[AMSET in r2SCAN with spin-orbit coupling] rhombohedral Ag3SbTe3 [R-3, rhombohedral], temperature: 300, carriers: holes, doping: 19: hole mobility at 300 K (AMSET) = 68 cm2/V·s, S (AMSET, p = 10¹⁹ cm⁻³, T = 300 K) = 326 μV/K